Computed values

Crystal, Space group, System, Method, Remark, Isotropic hyperfine coupling constant of ¹⁷⁷Hf [MHz], Dipolar ¹⁷⁷Hf hyperfine coupling constant T (A∥ = a_iso + 2T) [MHz]
monoclinic hafnium oxide, P2₁/c, "C_O–V_O pair, charge -1, spin 1/2, on the O site with 4 Hf at a mean 2.20 Å and the O site with 3 Hf at a mean 2.08 Å, about C1 symmetry, nucleus: Hf with 7 O at 2.05 to 2.26 Å, 3.37 Å from the atom with the most spin", PBEsol on HSE06 geometries, "hardly checked against measurements for such a metal; the orbital term is left out, and may be large; the isotropic part lacks core polarization", 21.1, 0.45